Simulation summary

compound, theory, remark, result
"amorphous La₂O₃-HfO₂-Al₂O₃ (30.1 mol% La₂O₃ and 20.3 mol% Al₂O₃, balance HfO₂)", r2SCAN+rVV10, a learned potential made the glass, density 6.66 g/cm³
amorphous Si₀.₇₇B₀.₂₃OxNy (N/(N+O) = 0.5), r2SCAN+rVV10, a learned potential made the glass, harmonic heat capacity (100 K) 0.211 J/(g K); harmonic heat capacity (150 K) 0.366 J/(g K); harmonic heat capacity (200 K) 0.506 J/(g K); harmonic heat capacity (250 K) 0.629 J/(g K); harmonic heat capacity (300 K) 0.735 J/(g K); harmonic heat capacity (400 K) 0.898 J/(g K)
amorphous Ti75Ta25 oxide, r2SCAN+rVV10, a learned potential made the glass; this method failed its lab check; its conductivities tend to be low, Allen-Feldman thermal conductivity (600 K) 1.18 W/(m K)
amorphous In56Sn36Ge8 oxide, r2SCAN+rVV10, a learned potential made the glass, density 6.659 g/cm³; Young's modulus 113.158 GPa; mean coordination of the cations 5.679; mean bond length 2.104 Å; formation energy -1.780 eV/atom
amorphous Ni64Zr19Ti17, r2SCAN, a learned potential made the glass; some cells are partly ordered, harmonic heat capacity (100 K) 0.239 J/(g K); harmonic heat capacity (150 K) 0.309 J/(g K); harmonic heat capacity (200 K) 0.342 J/(g K); harmonic heat capacity (250 K) 0.360 J/(g K); harmonic heat capacity (300 K) 0.370 J/(g K); harmonic heat capacity (400 K) 0.381 J/(g K)
amorphous As₃₃S₂₄Se₄₃, r2SCAN with HSE06's shift, a learned potential made the glass, refractive index at 1550 nm 2.646
"amorphous HfO₂-SiO₂-Ta₂O₅ (40.5 mol% SiO₂ and 19 mol% Ta₂O₅, balance HfO₂)", r2SCAN, a learned potential made the glass, static dielectric constant 10.337
amorphous Ge26Te40Se34, r2SCAN+rVV10, a learned potential made the glass, mean Born charge (Ge) 2.35 e; mean Born charge (Se) -1.47 e; mean Born charge (Te) -0.31 e